First-principles data

DD-r2SCANH gives Sr₂HfZrO₆ [P4/m] a median photon energy hν for optical transitions of 11.27 eV.